C$_{6}$H$_{6}$IKO$_{4}$S [No. 14] by r2SCAN+rVV10 shifted to the HSE06 gap -> photon energy at which the direct absorption coefficient reaches 1 μm⁻¹ 4.68 eV, calculated energy difference ΔE (absorption onset minus band gap) 0.01 eV, photon energy at which the direct absorption coefficient reaches 10 μm⁻¹ 4.84 eV, direct absorption coefficient at 589 nm 0.00 per μm, theoretical maximum power conversion efficiency of a 0.5 μm thick solar cell from direct absorption 0.0 %
NaUO3Cl [P21/m] by r2SCAN shifted to the HSE06 gap with spin–orbit coupling -> photon energy at which the direct absorption coefficient reaches 1 μm⁻¹ 3.44 eV, calculated energy difference ΔE (absorption onset minus band gap) 0.12 eV, photon energy at which the direct absorption coefficient reaches 10 μm⁻¹ 3.71 eV, direct absorption coefficient at 589 nm 0.00 per μm, theoretical maximum power conversion efficiency of a 0.5 μm thick solar cell from direct absorption 1.4 %